DFT results

Ca4TiN4 (P-1) / DFT (r2SCAN) / average net Bader charge per Ca atom: 1.43 e / average net Bader charge per Ti atom: 1.91 e / average net Bader charge per N atom: -1.90 e
monoclinic Na4LiOsO6 (No. 12) / DFT (r2SCAN) / E_f: -1.66 eV atom⁻¹
YbCo2Ge2 (I4/mmm) / DFT (r2SCAN) / partial DOS of Yb 5d states at EF per eV and Yb atom: 0.31 / partial DOS of Yb 4f states at EF per eV and Yb atom: 1.32 / partial DOS of Co 3d states at EF per eV and Co atom: 0.50 / partial DOS of Ge 4s states at EF per eV and Ge atom: 0.020 / partial DOS of Ge 4p states at EF per eV and Ge atom: 0.16
monoclinic C9H17NO6 (No. 4) / r2SCAN+rVV10 / me*: 5.50 m₀
SrCaNi3 (P3m1) / r2SCAN+rVV10 / G: 20.5 GPa / modulus of elasticity in tension: 53.2 GPa / Poisson ratio: 0.30 / density: 4.33 g cm⁻³ / B: 38.6 GPa / elastic anisotropy (universal index): 5.7
orthorhombic Y2ScRu2 (No. 71) / DFT (r2SCAN) / mean Y Bader volume: 16.7 Å³ / mean Sc Bader volume: 13.0 Å³ / mean Ru Bader volume: 30.5 Å³
orthorhombic V3CrB4 (No. 25) / DFT (r2SCAN) / free-carrier plasma frequency: 4.10 eV / RMS Fermi velocity: 3.83 ×10⁵ m/s / ρ·λ: 12.1 ×10⁻¹⁶ Ω m² / min. plasma freq.: 3.44 eV / maximum plasma frequency: 5.01 eV / figure of merit ρλ along the optimal transport axis: 8.65 ×10⁻¹⁶ Ω m²
tetragonal BaAu2Zn9 (No. 141) / DFT (r2SCAN) / interband contribution to ε2 at 0.5 eV: 99 / interband contribution to ε2 at 0.75 eV: 62 / interband contribution to ε2 at 1 eV: 41 / interband contribution to ε2 at 1.25 eV: 41 / interband contribution to ε2 at 1.5 eV: 41 / interband contribution to ε2 at 2 eV: 28
Ga2ThCl6 (P21/c) / r2SCAN+rVV10 / average net Bader charge per Ga atom: 0.77 e / average net Bader charge per Th atom: 2.60 e / average net Bader charge per Cl atom: -0.69 e
Rb2TcI2Br4 (C2/m) / hybrid DFT (HSE06) / computed direct band gap: 2.31 eV
monoclinic Y2AlSi (No. 11) / DFT (r2SCAN) / maximum ρλ over the transport axes: 176 ×10⁻¹⁶ Ω m²
tetragonal ScFe2Pt9 (No. 123) / DFT (r2SCAN) (remark: metallic, and in good metals electrons carry most of the heat) / Pugh ratio (K/G): 2.49 / P-wave velocity VP: 4.56 km/s / transverse sound velocity: 2.33 km/s / mean sound speed: 2.61 km/s / Debye characteristic temperature: 315 K / κL,min: 0.84 W/mK